DFT results

Formula & Space group & expt. & Theory & Bulk modulus [GPa] \\
\hline
ZnSiN2 (zinc silicon nitride) & R3m & - & PBE+D3(BJ) & 180 \\
Ba1 Fe1 H6 Sr1 & F-43m & - & SevenNet-0 (machine-learned potential) & 34 \\
SnBr4 & P-43m & - & rev-vdW-DF2 & 6 \\
B4 magnesium monoxide & - & MgO (Fm-3m): bulk modulus 159.9 GPa & r²SCAN & 124 \\